First-principles data

rhombohedral SnZr2Hf2Se10 [R-3m, #166]; DFT (LDA) (remark: doubtful: it includes the strain energy of another functional's geometry); E_f -0.93 eV/atom
rock-salt GeSe; DFT-PBEsol; E_f -0.25 eV/atom [experimental value: GeSe (Pnma): formation enthalpy = -50.3 kJ/mol (298.15 K)]